First-principles data

Crystal; Case; Theory; Remark; Result
doubly H-occupied O vacancy in amorphous indium zinc oxide (In/Zn = 5/1); -; DD-PBE0; "a learned potential made the glass; not checked against measurements"; "site-to-site standard deviation of the H incorporation energy into the vacancy from H2 gas, per H, q = +2 (empty) and q = 0 (filled), E_F at the CBM 0.24 eV; site-to-site standard deviation of the H incorporation energy into the vacancy from H2 gas, per H, q = 0 (empty) and q = 0 (filled), E_F at the CBM 0.55 eV"
clean c-TaN(100) with a distorted structure; "F atom (bonded to Ta of the surface; one of 3 alike) of reacted ClF3 (split into Cl (on Ta) and 3 × F (on Ta)), adsorbate coverage of 0.65 per nm²"; r²SCAN+rVV10; "the thin slab distorts; the surface is metastable, as it has a lower form; other products may be lower"; "fluorine–tantalum bond distance to the surface 1.90 Å; height h above the top non-H atom of the adsorbate-free slab 1.4 Å"
interstitial oxygen just below the silicon-terminated (011) surface of IrSi; axes b < a < c, the most weakly bound atom of an adsorbed layer of 5.1 O atoms/nm² (4 per cell), with the others left on the surface, most stable site up to 2.15 Å deep; r²SCAN+rVV10 on rescaled rev-vdW-DF2 geometries; "the same calculation in rev-vdW-DF2 missed its lab check on pure metals; the layer reconstructs the surface, and other reconstructions may be lower; a whole plane shifted sideways, so it may depend on the slab's size; metastable, as a structure with another adatom moved lies lower; reference state: metastable, as a structure with a displaced host atom lies lower"; energy with respect to surface-adsorbed O 1.02 eV
single Cl-for-Al substitution in the terminating Al plane of RuAl(100); -; rev-vdW-DF2; metastable, as the impurity lies over 1 eV lower away from the site; "perpendicular height of chlorine measured from the outermost atoms of the clean surface 0.13 Å; displacement Δr of Cl from its nominal lattice site 0.13 Å; d_min(Cl–Ru) 2.40 Å; QTAIM charge of Cl -0.47 e; maximum atomic displacement d_max in the host 0.15 Å"
Wulff shape of polar orthorhombic (Pca21) HfO2; polar axis c, with water at a chemical potential of -1.0 eV from a free molecule's energy at 0 K, built from the faces (001), (010), (011), (100), (101), (110), (111); r²SCAN+rVV10; not checked against measurements; area share of the (101) faces 7 %
F-modified H-Si(111) (originally one H on each top Si, 0.9 F/nm² in place of H); recoil ejection of SiF from the surface, single trajectory, recoil energy 8.119 eV, whole SiF group kicked along the outward surface normal, 3 Si–Si bonds to the surface, group's Si atom 1.63 Å below the topmost atom, 1.15 nm² cell, 0 K; r²SCAN molecular dynamics; -; "magnetic moment enclosed by the atom-centred spheres of the SiF at a simulation time of 10.3 fs 0.00 μ_B; magnetic moment enclosed by the atom-centred spheres of the SiF at a simulation time of 19.3 fs 0.00 μ_B; magnetic moment enclosed by the atom-centred spheres of the SiF at a simulation time of 32.8 fs 0.20 μ_B; magnetic moment enclosed by the atom-centred spheres of the SiF at a simulation time of 49.3 fs 0.10 μ_B; magnetic moment enclosed by the atom-centred spheres of the SiF at a simulation time of 68.8 fs 0.15 μ_B; magnetic moment enclosed by the atom-centred spheres of the SiF at a simulation time of 92.8 fs 0.22 μ_B"
initially bare TiN(111), ending in Ti, after replacing 6.5 N per nm² by 3 Cl each; 0.93 nm² cell; r²SCAN+rVV10; "a rebuilt layer, which a real surface needn't reach; r2SCAN+rVV10's magnetism here may be an artefact; the slab may be too thin"; "electronic work function 4.93 eV; Δφ vs. the unmodified surface 0.36 eV"
amorphous Ga-Zn-O with Ga:Zn = 2:1; O atom (bonded to 1 Ga and 2 Zn at 1.82 to 1.99 Å) (the higher in coupling of 2 such), sample 1, generated by quenching, no defect introduced; HSE06 on r²SCAN geometries; "such values missed their lab check; a learned potential made the glass"; ¹⁷O quadrupole coupling constant (C_Q) 4.44 MHz
hydroxylated monoclinic ZrO2(-111), with 4.5 bridging OH per nm²; "reaction C6H6N* + H2 → aniline + H* at a full inhibitor layer of aniline (bound by aniline + OH* → C6H6N* + H2O; 2.3 per nm²), 1.33 nm² cell, gas at 10 Pa"; transition-state theory on rev-vdW-DF2//r²SCAN+rVV10; "r2SCAN+rVV10 missed its lab check on layers' densities and losses; with estimated vibrations"; log10 of the rate constant from the adsorbed state in s⁻¹ at 250 °C 2.3
surface dissociation of SiH* to H* + Si* on Rh(211) precovered by silicon (20.6 atoms nm⁻²); in-plane cell area 1.07 nm²; r²SCAN+rVV10//rev-vdW-DF2; "the same calculation in rev-vdW-DF2 missed its lab check on clean surfaces' barriers; the layer has a lower arrangement that the search missed; the barrier may be too high, as the path starts above the reactants' lowest state; counts from the reactant's rearranged layer; the top may be too high, as its layer is in a higher form than the reactant's; a lower path, on which other bonds change too, may exist; the slab's lower magnetic state isn't used"; ΔE_TS relative to the clean surface (gas-phase reference for both) 3.57 eV
low-density amorphous structure of InGaZnO4 at 5.24 grams per cubic centimetre; Zn atom (bonded to 4 O at 1.87 to 2.02 Å), sample 3, generated by quenching, no defect introduced; r²SCAN with semicore states; "such values missed their lab check; a learned potential made the glass"; electric quadrupole interaction constant C_Q(⁶⁷Zn) 30.5 MHz
gas-phase ligand exchange Pt(MeCp)(CH3)3 + AlI3 → Pt(MeCp)(CH3)2I + Al(CH3)I2; -; transition-state theory with Eckart tunneling on PBE0-D3(BJ)//ωB97X-D3(BJ); not checked against measurements; "decadic logarithm of the reaction rate constant in cm³ per molecule per second at 100 °C in the high-pressure limit -23.5; decadic logarithm of the reaction rate constant in cm³ per molecule per second at 200 °C in the high-pressure limit -22.1; decadic logarithm of the reaction rate constant in cm³ per molecule per second at 300 °C in the high-pressure limit -21.1; decadic logarithm of the reaction rate constant in cm³ per molecule per second at 400 °C in the high-pressure limit -20.4"